Compound	System	Functional	Remark	Vacancy formation energy (relative to O2 at 0 K, uncorrected) [eV]
a shorted capacitor of polar (Pca21) Hf0.5Zr0.5O2 (111) between Ir(111) electrodes	6 cation planes thick, ordered alloy, fcc Ir strained to fit the film, abrupt single-domain model, polarization counted from cubic fluorite, polarized from bottom to top, with one O vacancy just above cation plane 1 from the bottom (by its place in the cubic fluorite), on a site that is threefold in the bulk, one per 45 Å², neutral cell	PBEsol with a finer k-mesh on r2SCAN+rVV10 geometries	not checked against measurements; includes a local reversal of the film's polarization	4.11